DFT results

crystal  space group  case  method  remark  ω_max(Γ) [cm-1]
Cd1 Mg1 O3 Zn1  P3m1  +1% biaxial strain in the (11-20) plane  DFT-PBEsol  without LO-TO splitting  518